First-principles data

According to DFT (r2SCAN), the 121Sb Mössbauer spectrum of PdPtSb4 [P21/c] has an average isomer shift relative to InSb of -0.71 mm/s.
At the DFT (r2SCAN) level, the 121Sb Mössbauer spectrum of tetragonal La2Ni4SnSb3 [P-4m2] shows an average isomer shift relative to InSb of 1.83 mm/s.
At the DFT (r2SCAN) level, the 121Sb Mössbauer spectrum of tetragonal La2Pt3AuSb4 [P-4m2] shows an average isomer shift relative to InSb of 0.73 mm/s.
According to r2SCAN+rVV10, the 121Sb Mössbauer spectrum of monoclinic Ca8Bi3Sb3 [C2] has an average isomer shift relative to InSb of 1.11 mm/s.
According to DFT (r2SCAN), the 121Sb Mössbauer spectrum of orthorhombic Sr3Rh4Sb4 [Immm] has an average isomer shift relative to InSb of 1.46 mm/s.
At the DFT (r2SCAN) level, the 121Sb Mössbauer spectrum of tetragonal PdPt4Sb2 [P4/mmm] shows an average isomer shift relative to InSb of 1.38 mm/s.
At the r2SCAN+rVV10 level, the 121Sb Mössbauer spectrum of monoclinic La6Sb5S [C2/m] shows an average isomer shift relative to InSb of 1.08 mm/s.
According to r2SCAN+rVV10, the 121Sb Mössbauer spectrum of triclinic CaSb3 [P-1] has an average isomer shift relative to InSb of -1.23 mm/s.
According to r2SCAN+rVV10, the 121Sb Mössbauer spectrum of monoclinic InSb2Se4Cl [C2/m] has an average isomer shift relative to InSb of -6.10 mm/s.
According to r2SCAN+rVV10, the 121Sb Mössbauer spectrum of Y4GeSb2Te [P2/m] has an average isomer shift relative to InSb of 1.44 mm/s.
At the DFT (r2SCAN) level, the 121Sb Mössbauer spectrum of orthorhombic FeSb4 [C2221] shows an average isomer shift relative to InSb of -0.98 mm/s.
At the DFT (r2SCAN) level, the 121Sb Mössbauer spectrum of LiCa3Sb2H [Pnma] shows an average isomer shift relative to InSb of 1.78 mm/s.
At the r2SCAN+rVV10 level, the 121Sb Mössbauer spectrum of Y4Sb3Te [Pmmm] shows an average isomer shift relative to InSb of 1.60 mm/s.
At the DFT (r2SCAN) level, the 121Sb Mössbauer spectrum of hexagonal La2NiPdSb2 [P-6m2] shows an average isomer shift relative to InSb of 2.07 mm/s.
At the DFT (r2SCAN) level, the 121Sb Mössbauer spectrum of monoclinic NiPtSb4 [P2/m] shows an average isomer shift relative to InSb of -0.68 mm/s.
According to r2SCAN+rVV10, the 121Sb Mössbauer spectrum of Sr3Pd2Sb4 [C2/m] has an average isomer shift relative to InSb of 0.54 mm/s.
At the r2SCAN+rVV10 level, the 121Sb Mössbauer spectrum of hexagonal RaSb [P-62m] shows an average isomer shift relative to InSb of 0.40 mm/s.
According to r2SCAN+rVV10, the 121Sb Mössbauer spectrum of CsKSn2Sb2 [P3m1] has an average isomer shift relative to InSb of -0.26 mm/s.
At the DFT (r2SCAN) level, the 121Sb Mössbauer spectrum of monoclinic PdAgSb4 [P21/c] shows an average isomer shift relative to InSb of -1.73 mm/s.
At the DFT (r2SCAN) level, the 121Sb Mössbauer spectrum of rhombohedral ordered Zr0.75Ti0.25Sb [R3] shows an average isomer shift relative to InSb of 0.87 mm/s.
At the DFT (r2SCAN) level, the 121Sb Mössbauer spectrum of KAg2SbS3 [P-1] shows an average isomer shift relative to InSb of -2.94 mm/s.
At the DFT (r2SCAN) level, the 121Sb Mössbauer spectrum of monoclinic rhodium diantimonide [P21/c] shows an average isomer shift relative to InSb of -0.29 mm/s.
According to DFT (r2SCAN), the 121Sb Mössbauer spectrum of tetragonal Ca2Pd4BiSb3 [P-4m2] has an average isomer shift relative to InSb of 0.91 mm/s.
According to DFT (r2SCAN), the 121Sb Mössbauer spectrum of tetragonal CaIr2Sb2 [P4/nmm] has an average isomer shift relative to InSb of 2.35 mm/s.